Calculated properties

[harmonic transition-state theory on optB88-vdW//rev-vdW-DF2] loss of one H atom from adsorbed NH3 to the Mo(110) surface, leaving NH2* and H*, at a bromine precoverage of 6.2 atoms per nm², surface cell area 1.12 nm² (remark: the same calculation in rev-vdW-DF2 missed its lab check on clean surfaces' barriers): log10 of the forward rate constant in s⁻¹ at 200 °C = 2.8, log10 of the forward rate constant in s⁻¹ at 300 °C = 4.5, log10 of the forward rate constant in s⁻¹ at 400 °C = 5.7, log10 of the reverse rate coefficient in s⁻¹ per surface site at 300 °C, for unit coverages of the reacting species = -0.6
[HSE06 (partly with r2SCAN force constants) + T-matrix and Boltzmann transport] 4H-SiC, C-site Br (BrC), 4H polytype, C(h) site, q = +3, no phonon-carrier scattering, defect concentration 1×10²⁰ cm⁻³, directionally averaged (remark: the same calculation in r2SCAN missed its lab check on dopants that give free carriers; the defect's scattering is probably a little low; from a small supercell, whose images affect the defect strongly): lattice thermal conductivity at 300 K with a boundary scattering length of 20 nm = 24.3 W/(m K), lattice thermal conductivity at 300 K with a boundary scattering length of 100 nm = 48.7 W/(m K), lattice thermal conductivity at 300 K with a boundary scattering length of 1000 nm = 80.2 W/(m K)
[r²SCAN] amorphous InGaZnO4 cooled from the melt at 3 K/ps, O atom (bonded to 3 In and 1 Ga; 3.26 Å from the defect) at interstitial H (charge +1; as a hydroxyl; nearest metals Zn at 2.3 Å, In at 2.7 Å, In at 2.7 Å, In at 2.8 Å and Zn at 3.0 Å) (remark: not checked against measurements; a learned potential made the glass; without the cell's charged background, about 0.2 eV higher per unit of positive charge; with the core hole its sign may differ): O 1s binding energy shift without final-state effects, relative to the O average in the defect-free film = 0.40 eV, initial-state ΔBE(O 1s) vs. the same atom without the defect = -0.03 eV
[harmonic transition-state theory on RPBE//rev-vdW-DF2] ScCp2Cl dechlorination (ScCp2Cl* + AlCl2* → ScCp2* + AlCl3*) over Al/Sc-terminated Al3Sc(111): log₁₀(k1/s⁻¹), forward step, per site with θ = 1 for each adsorbed reactant, T = 200 °C = 5.6, log₁₀(k1/s⁻¹), forward step, per site with θ = 1 for each adsorbed reactant, T = 300 °C = 6.8, log₁₀(k1/s⁻¹), forward step, per site with θ = 1 for each adsorbed reactant, T = 400 °C = 7.7, log10 of the reverse rate coefficient in s⁻¹ per surface site at 300 °C, for unit coverages of the reacting species = 12.8
[HSE06 ΔSCF on r2SCAN+rVV10 geometries] bare Si(100) in the p(2×2) buckled-dimer reconstruction, O atom (bonded to C and Ti, and to Si of the surface; one of 2 alike) of intact adsorbed Ti(OMe)4, θ = 0.85 nm⁻² (remark: not checked against measurements): core-level O 1s binding-energy shift (relative to O bonded to C and Ti in gaseous Ti(OMe)4) = 1.02 eV
[ωB97X-D3(BJ)] gaseous Mo(CO)2(N2)⁺, quartet, cation of: dicarbonyl(dinitrogen)molybdenum (remark: a ground state's spin is unsure): highest Hirshfeld spin population on one carbonyl ligand = 0.14, Hirshfeld spin population on the dinitrogen ligand = 0.06
[ωB97M(2)//PBE0-D3(BJ)] gas-phase reaction V(NH2)4 → V(NH2)3 + NH2 (remark: not checked against measurements): bond dissociation enthalpy, ΔH_298 = 336.0 kJ/mol
[r²SCAN] a-InZnO (In:Zn = 1:3), In atom (bonded to 6 O; 2.60 Å from the defect) at interstitial H (charge -1; as a hydroxyl; nearest metals Zn at 2.2 Å, Zn at 2.4 Å, Zn at 2.4 Å, In at 2.6 Å and Zn at 2.7 Å) (remark: such values missed their lab check, which had only other elements; a learned potential made the glass; it may ionize in a larger cell; metals trap two of the electrons, and in HSE06 such forms are almost never as stable as charge +1; includes a lasting rearrangement of the glass; the sign means little, as η is near 1): ¹¹⁵In quadrupole coupling C_Q (eQV_zz/h) = 210 MHz, ηQ = 0.93
[HISS] zinc-blende SiGe, Si-site Ni (NiSi), ordered compound, not a random alloy, M_tot(q = 0) = 2 μB, M_tot(q = -1) = 1 μB (remark: the same atoms are lower as another defect; the spin is unsure; from an extrapolated curve; such barriers missed their lab check, and real ones can be far lower): classical hole trapping barrier from configuration-coordinate potential energy curves, defect charge -1 before capture = 0.36 eV
[rev-vdW-DF2] the reaction CNH* → CN* + H* on Ir(111): N-H separation at the saddle point for the dissociating bond = 1.45 Å, imaginary frequency of the transition state (magnitude, rigid slab) = 1382 cm-1, net charge on the adsorbate at the saddle point (Bader partitioning) = -0.45 e, ZPVE correction to the forward barrier height = -0.17 eV
[HSE06-D3(BJ)//r2SCAN+rVV10] otherwise clean Si(001)-2×1 with one P atom at the nearest like top-layer site not bonded to the site, reaction SiH2Cl* → SiHCl* + H* (decomposition of an adsorbed fragment; the group's H moves to a surface Si atom that is three or more bonds from its site, and its Si atom bonds to a surface Si atom that is two bonds from its site) at the two atoms of one dimer (Si-SiH2Cl and Si-Cl), 2.36 nm² surface cell (remark: not checked against measurements; a bare dimer is flat rather than buckled in some state): reaction energy = -0.59 eV, ΔEr to the product at the lowest-energy site found = -0.91 eV
[transition-state theory on HSE06-D3(BJ)//r2SCAN+rVV10] amorphous Si3N4 with 4.3 NH2 and 4.3 NH per nm², HfCl4 adsorbed on a full inhibitor layer of butanal (bound by butanal → C4H8O*; 0.9 per nm²), 1.16 nm² cell, gas at 10 Pa (remark: not checked against measurements; one patch of a glass that a learned potential made; the slab has a lower form; with estimated vibrations): log10 of the equilibrium fractional coverage of the molecular (non-dissociated) precursor state at 250 °C, ignoring its reactions = 0.0
[RPBE] InP (F-43m), in shear on (111) along [-1-12], other stresses relaxed (remark: the same calculation in r2SCAN missed its lab check; in r2SCAN an instability sets in before the peak): ideal shear strength τ_max (first peak of true stress vs. strain) = 7.49 GPa
[r²SCAN] Al at the Σ5 (310)[001] symmetric tilt grain boundary in fcc Cu, boundary loaded with 1.24 solute atoms per nm² (remark: this method missed its lab check): energy change on moving the solute from its most stable bulk Cu site to the most stable segregation site (negative if bound) = -0.19 eV
[transition-state theory on ωB97M-V//PBE0-D3(BJ)] the gas-phase reaction P(tBu)3 → PH(tBu)2 + Me2C=CH2 (remark: not checked against measurements): log10(k∞/s⁻¹) at 200 °C = -17.8, log10(k∞/s⁻¹) at 300 °C = -12.2, log10(k∞/s⁻¹) at 400 °C = -8.2
[HSE] monoclinic HfO2 (P21/c), interstitial Au, charge +2, spin 1/2, about Ci symmetry, nucleus: O with 1 Au at 2.09 Å and 3 Hf at 2.13 to 2.26 Å, 2.09 Å from the atom with the most spin, mean of 2 alike (remark: this charge is never the stable one): principal component of A(¹⁷O) with the smallest absolute value = -14.3 MHz, ¹⁷O A-tensor eigenvalue of intermediate magnitude = -14.5 MHz, ¹⁷O principal hyperfine coupling constant (largest in magnitude) = -86.5 MHz, core contribution to the ¹⁷O Fermi contact term = 20.2 MHz